DFT results

Calculations on Mn3Pd2Pt3 (space group Cmmm) with DFT-r2SCAN yield an avg. Bader charge (Mn) of 0.96 e, an avg. Bader charge (Pd) of -0.34 e and an avg. Bader charge (Pt) of -0.73 e.